Calculated properties

bare MgO(100), surface Mg atom (bonded to 5 O, and to O of the adsorbate; level with the adsorbate-free surface's top heavy atom; one of 2 alike) beside intact adsorbed CoCp(CO)2, coverage 0.71 per nm² by PBEsol ΔSCF on r2SCAN+rVV10 geometries (remark: its lab check passed, but had no case like this; its calibration, in a metal, may not carry over) => BE(Mg 2p3/2) relative to E_vac of the surface prior to adsorption (single-line experimental calibration) 53.64 eV